DFT results

alpha-quartz silica in P3221, B_Si-Li_i associate, charge 0 by r2SCAN (remark: such values missed their lab check) => ΔEB(O 1s) relative to the perfect crystal (initial state, mean of 2 atoms 1.2 Å from the defect centre) -0.48 eV, ΔEB(O 1s) relative to the perfect crystal (initial state, mean of 2 atoms 2.3 Å from the defect centre) -0.92 eV, ΔEB(Si 2p) relative to the perfect crystal (initial state, mean of 2 atoms 2.8 Å from the defect centre) -0.14 eV, ΔEB(O 1s) relative to the perfect crystal (initial state, mean of 2 atoms 3.1 Å from the defect centre) 0.78 eV, initial-state O 1s core-level binding energy shift relative to the pristine crystal for an atom 3.2 Å from the defect center 0.13 eV, average initial-state Si 2p core-level shift (CLS, binding-energy scale) from pristine bulk for 2 atoms in the shell 3.6 Å from the defect center, lower in value of the shell's 2 environments -0.35 eV
baddeleyite-type hafnia, Si_Hf-N_i associate, charge -1, on the O site with 4 Hf at 2.14 to 2.25 Å by r2SCAN (remark: such values missed their lab check) => initial-state O 1s core-level binding energy shift relative to the pristine crystal for an atom 3.6 Å from the defect center -0.27 eV, oxygen 1s initial-state core-level shift (CLS) in binding energy with respect to the pristine crystal, for the one atom with the lower value among 2 inequivalent types 3.7 Å from the center of the defect -0.41 eV, initial-state ΔEB(O 1s) w.r.t. perfect crystal (one atom at r = 3.7 Å from defect center, higher-valued of 2 site types at this r) -0.14 eV
monoclinic HfZrO4 (HZO) in Pc, V_Hf center, polar orthorhombic phase, Hf and Zr in alternate (001) planes, charge -4 by r2SCAN (remark: such values missed their lab check) => initial-state O 1s core-level binding energy shift relative to the pristine crystal for an atom 3.3 Å from the defect center -0.53 eV, initial-state O 1s core-level binding energy shift relative to the pristine crystal for an atom 3.6 Å from the defect center -0.60 eV